Simulation summary

* orthorhombic ZnSiN₂ (Pna2₁), [100], [010] shear strain component = +1.8%: MACE-MPA-0 (machine-learned potential) energy relative to the unstrained structure 1.314 meV per atom, shear stress τ 2.201 GPa
* PbSn2S3 (P-3m1), -2.25% uniaxial strain along [1-100]: MACE-MPA-0 (machine-learned potential) energy relative to the unstrained structure 1.715 meV per atom, σ_uniaxial (tensile > 0) -0.923 GPa
* dhcp Al, (0001) biaxial strain, ε = +2.25%: PET-MAD-S 1.6 (machine-learned potential) energy relative to the unstrained structure 7.404 meV per atom, half-trace of the in-plane stress tensor (compression negative) 3.167 GPa
* Ga₃In₃P₂As₄ (P3m1), +2.4% biaxial (112̄0) strain at constant perpendicular cell length: r2SCAN energy relative to the unstrained structure 13.25 meV per atom, half-trace of the in-plane stress tensor (compression negative) 3.529 GPa
* Pd₆TiSc (P4/mmm), (001) biaxial strain, ε = -1%: PBEsol energy relative to the unstrained structure 2.070 meV per atom, half-trace of the in-plane stress tensor (compression negative) -2.366 GPa
* Cu₃AsS₃Se (Cm), (010) biaxial strain, ε = -2.25%: MACE-MPA-0 (machine-learned potential) energy relative to the unstrained structure 6.247 meV per atom, half-trace of the in-plane stress tensor (compression negative) -2.297 GPa
* KH2PO3Se (Cm), +2.4% shear strain between [100] and [010]: PET-OMAD-S (machine-learned potential) energy relative to the unstrained structure 0.541 meV per atom, shear stress τ 0.485 GPa
* Cr₂Se₃ (P3̄1c), +3% biaxial (0001) strain at constant perpendicular cell length: PET-OMat-S (machine-learned potential) energy relative to the unstrained structure 15.87 meV per atom, half-trace of the in-plane stress tensor (compression negative) 3.834 GPa
* PdZr₃Hf₃Sb₂ (P6̄2m), (0001) biaxial strain, ε = +1.5%: PET-OMAD-S (machine-learned potential) energy relative to the unstrained structure 5.015 meV per atom, half-trace of the in-plane stress tensor (compression negative) 2.499 GPa
* ZrNiGe (Pnma), +3% uniaxial strain along [100], other dimensions held: PET-OMAD-S (machine-learned potential) energy relative to the unstrained structure 9.674 meV per atom, σ_uniaxial (tensile > 0) 6.655 GPa
* Al₂TiLa₃O₉ (P3̄m1), (112̄0) biaxial strain, ε = -3%: MACE-MPA-0 (machine-learned potential) energy relative to the unstrained structure 25.65 meV per atom, half-trace of the in-plane stress tensor (compression negative) -12.35 GPa
* C (R3̄m), [11̄00], [112̄0] shear strain component = +3.6%: GFN1-xTB (tight binding) (remark: doubtful: the cell may not be fully relaxed) energy relative to the unstrained structure 14.30 meV per atom, shear stress τ 14.67 GPa
* In₆S₇ (P2₁/m), (010) biaxial strain, ε = -0.75%: PBEsol energy relative to the unstrained structure 0.782 meV per atom, half-trace of the in-plane stress tensor (compression negative) -0.639 GPa
* Ag₃Au₄Pd (I4/mmm), +2.4% biaxial (001) strain at constant perpendicular cell length: EAM (force field) energy relative to the unstrained structure 16.98 meV per atom, half-trace of the in-plane stress tensor (compression negative) 6.299 GPa
* Ta₂VScO₈ (P2), (001) biaxial strain, ε = -3%: PET-OMat-S (machine-learned potential) energy relative to the unstrained structure 21.82 meV per atom, half-trace of the in-plane stress tensor (compression negative) -10.29 GPa
* Cu2CdGeTe4 (I-42m), +1.2% biaxial strain in the (001) plane: LDA energy relative to the unstrained structure 1.484 meV per atom, half-trace of the in-plane stress tensor (compression negative) 0.742 GPa
* TlSrO₆I (P312), -3% strain along [11̄00], no Poisson relaxation: PBEsol energy relative to the unstrained structure 8.058 meV per atom, σ_uniaxial (tensile > 0) -5.324 GPa
* FeBe₅ (F4̄3m), uniaxial strain ∥ [001]: -1.5%: LDA energy relative to the unstrained structure 1.489 meV per atom, σ_uniaxial (tensile > 0) -3.801 GPa
* Al₂Ti₅C₃ MAX phase, (112̄0) biaxial strain, ε = -2%: SevenNet-l3i5 (machine-learned potential) energy relative to the unstrained structure 9.866 meV per atom, half-trace of the in-plane stress tensor (compression negative) -6.024 GPa
* Cd₃SnSTe₃ (P3m1), (112̄0) biaxial strain, ε = +1.6%: PBEsol energy relative to the unstrained structure 2.163 meV per atom, half-trace of the in-plane stress tensor (compression negative) 0.749 GPa
* MgHg5SeTe5 (P3m1), -2.25% uniaxial strain along [1-100]: r2SCAN energy relative to the unstrained structure 1.893 meV per atom, σ_uniaxial (tensile > 0) -0.822 GPa
* C4Br4S3 (P-1), -0.75% biaxial strain in the (010) plane: r2SCAN+D3(BJ)-ATM energy relative to the unstrained structure 0.154 meV per atom, half-trace of the in-plane stress tensor (compression negative) -0.162 GPa
* GaNb₄C₂ (R3̄m), +2% strain along [112̄0], no Poisson relaxation: PET-MAD-S 1.6 (machine-learned potential) energy relative to the unstrained structure 5.431 meV per atom, σ_uniaxial (tensile > 0) 5.975 GPa
* rock-salt YN (Fm3̄m), -1.5% biaxial (111) strain at constant perpendicular cell length: WC energy relative to the unstrained structure 9.060 meV per atom, half-trace of the in-plane stress tensor (compression negative) -6.843 GPa